According to r2SCAN, antiperovskite La3AlC has a near-Fermi-level density of states (DOS, window half-width ≈ 0.4 eV) of 0.681 states/eV per atom.
According to HSE06, cubic MnCo2Ge [Fm-3m, No. 225] (+1.6% uniaxial deformation along [111]) has a total magnetic moment per atom of 1.42 Bohr magnetons per atom. Experiment gives unstrained MnCo2Ge (L21, Fm-3m) a saturation moment per atom of 1.28 μB (spontaneous magnetisation at 4.2 or 5 K).
At the r²SCAN+D3(BJ) level, trigonal ZrSnSSe3 [P3m1, No. 156] (at a pressure of 1.5 GPa) shows a theoretical Eg^dir of 1.250 eV.
According to HSE06, tetragonal RuNi3Ge2 [P4mm, No. 99] has a near-Fermi-level density of states (DOS, window half-width ≈ 0.2 eV) of 0.397 states/eV per atom.
At the LDA level, rhombohedral KIrS2 [R3m, No. 160] shows a theoretical energy band gap of 1.03 eV.
At the PBEsol level, tetragonal Ga2AlP2As [I-4m2, No. 119] (remark: without LO-TO splitting) shows a top zone-centre optical mode of 430 cm^-1.
According to LDA, hexagonal ordered Si0.5Sn0.5 [P63mc, No. 186] has a theoretical Eg^dir of 0.258 eV.
At the r2SCAN level, rhombohedral Zn2Ni3Si [R-3m, No. 166] shows a near-Fermi-level density of states (DOS, window half-width ≈ 0.2 eV) of 0.334 states/eV per atom.
At the HISS level, orthorhombic ordered ZrAl0.5In0.5 [Pmmm, No. 47] shows a wavenumber of the lowest-lying optical phonon at the Brillouin zone centre (negative if imaginary) of 106.4 cm^-1.
At the HSE06 level, LaAgGa2Al [Imm2] shows a near-Fermi-level density of states (DOS, window half-width ≈ 0.2 eV) of 0.222 states/eV per atom.
At the HSE06 level, hexagonal TiMg2 [P6/mmm, No. 191] shows a theoretical energy band gap of 0.00 eV.
At the r2SCAN level, tetragonal Sc3Au2Zn [P4/mmm, No. 123] shows an E_f of -0.73 eV per atom.